Computed values

Within r2SCAN meta-GGA, TlCuZrSe3 [Cmcm] is found to have an electron effective mass m* of 0.68 m0.
Within r2SCAN meta-GGA, tetragonal LiInO2 is found to have an electron effective mass m* of 0.31 m0.
Within r2SCAN+rVV10, BaAg2GeSe4 [I222] is found to have an electron effective mass m* of 0.44 m0.
Within r2SCAN meta-GGA, Y2Th3MoO12 [P4/nbm] is found to have an electron effective mass m* of 12.13 m0.